DFT results

Within r²SCAN, CeIr3Si2 in Imma, #74 is found to have a Bader partial charge averaged over Ce sites of 1.65 e, a Bader partial charge averaged over Ir sites of -1.27 e and a Bader partial charge averaged over Si sites of 1.08 e.
Within r²SCAN+rVV10, Pb3GaCl7 in C2/m, #12 is found to have an electron effective mass along a direction 2° from the reciprocal axis c* of 0.75 m0, a conduction-band effective mass along b of 1.5 m0 and an electron effective mass in a direction tilted 2 degrees from the a axis of 2.0 m0.
Within r²SCAN, AgGa3Al4 in Imm2, #44 is found to have an Ag 4d partial density of states at the Fermi level per eV per Ag atom of 0.065, a Ga 4s partial density of states at the Fermi level per eV per Ga atom of 0.086, a Ga 4p partial density of states at the Fermi level per eV per Ga atom of 0.33 and an Al 3p partial density of states at the Fermi level per eV per Al atom of 0.24.
Within r²SCAN, ScMo6S8 in R-3 is found to have a resistivity–mean free path product along the worst axis of 103 ×10⁻¹⁶ Ω m².
Within r²SCAN, Sc3Ru in Pnma, #62 is found to have an ε1 at 633 nm of 3.2 and a dielectric loss factor ε″ at 633 nm wavelength of 18.
Within r²SCAN, VWCo6 in P-6m2, #187 is found to have a nearest-neighbour spacing d(Co–Co) of 2.44 Å, a V–Co nearest-neighbor distance of 2.50 Å and a W–Co nearest-neighbor distance of 2.51 Å.
Within r²SCAN, Ca2Ag9In in R-3m, #166 is found to have a nearest-neighbour spacing d(Ag–Ag) of 2.77 Å, a Ca–Ag nearest-neighbor distance of 3.14 Å and an Ag–In nearest-neighbor distance of 3.23 Å.
In2S3 (indium sulfide) in Cc, #9 was studied in r²SCAN+rVV10, where its electron effective mass along a direction 7° from the reciprocal axis c* equals 0.21 m0 and its me* perpendicular to that axis equals 0.24 m0.
Within r²SCAN, La3AgGa in Cmcm, #63 is found to have a La–Ag nearest-neighbor distance of 3.21 Å and a La–Ga nearest-neighbor distance of 3.24 Å.
Within r²SCAN, Rh3Bi2S2 in R-3m, #166 is found to have a mean Rh Bader volume of 16.9 Å3, a mean Bi Bader volume of 22.3 Å3 and a mean S Bader volume of 19.9 Å3.
Within HSE06, sulvanite-type Cu3VTe4 in P-43m is found to have a calculated minimum direct band gap of 1.34 eV, a bandgap calculated with spin–orbit coupling (SOC) of 0.99 eV and a calculated minimum direct band gap with spin-orbit coupling of 1.35 eV.
EuTmCuS3 in Cmcm, #63 was studied in r²SCAN, where its volume equals 20.7 Å3/atom.
KNaIrBr6 in P312, #149 was studied in r²SCAN+rVV10, where its electric field gradient Vzz at K equals -0.52 ×10²¹ V/m², its η of the EFG at K equals 0.00, its absolute value of the nuclear quadrupole coupling constant of potassium equals 0.760 MHz, its maximum potassium nuclear quadrupole resonance (NQR) frequency equals 0.380 MHz, its electric field gradient Vzz at Na equals 0.43 ×10²¹ V/m² and its η of the EFG at Na equals 0.00.
PbV2O6 in C2/m was studied in r²SCAN+rVV10, where its mean Pb Bader volume equals 20.3 Å3, its mean V Bader volume equals 7.1 Å3 and its mean O Bader volume equals 14.7 Å3.
Within r²SCAN+rVV10, C7H6ClNS in P-1, #2 is found to have an elastic constant C44 of 7.6 GPa, an elastic constant C55 of 6.6 GPa, an elastic constant C66 of 5.7 GPa, an elastic constant C14 of -1.1 GPa, an elastic constant C15 of 0.2 GPa and an elastic constant C16 of -0.6 GPa.
Within r²SCAN, TaMnP in P2_1/m, #11 is found to have a formation enthalpy of -0.76 eV/atom.
Within r²SCAN, FeCuZn6 in P4/mmm, #123 is found to have a largest spin magnetic moment in an atom-centered sphere of 2.56 Bohr magnetons.
InGaF4 in C2/c, #15 was studied in r²SCAN, where its number of electrons in occupied 4p states per Ga atom equals 0.6, its barycentre of the filled part of the Ga 4p band referenced to the valence band edge Ev equals -6.73 eV, its number of electrons in occupied 2p states per F atom equals 5.6 and its barycentre of the filled part of the F 2p band referenced to the valence band edge Ev equals -5.30 eV.
Within r²SCAN+rVV10, C6H4Cl2CuN2S in P2_1/m, #11 is found to have a calculated Eg of 1.22 eV.
Within r²SCAN+rVV10, Cd(C4H3N2Cl)2(SCN)2 in P-1 is found to have an average electron effective mass of 3.30 m0.
Ta2MnFe3 in R-3m, #166 was studied in r²SCAN, where its intensity reflection coefficient at 450 nm equals 57 %, its intensity reflection coefficient at 550 nm equals 62 %, its intensity reflection coefficient at 633 nm equals 61 % and its intensity reflection coefficient at 650 nm equals 62 %.
MgCd5P2Cl6 in P-3m1, #164 was studied in r²SCAN+rVV10, where its Cd–P nearest-neighbor distance equals 2.43 Å and its Mg–Cl nearest-neighbor distance equals 2.54 Å.
Within r²SCAN, Sr3Ga2Ge4 in C2/m, #12 is found to have a resistivity–mean free path product along the worst axis of 360 ×10⁻¹⁶ Ω m².
Within r²SCAN, Zr4PdC2 in Cmcm, #63 is found to have an elastic constant C11 of 309 GPa, an elastic constant C12 of 125 GPa, an elastic constant C13 of 93.7 GPa, an elastic constant C22 of 278 GPa, an elastic constant C23 of 112 GPa and an elastic constant C33 of 272 GPa.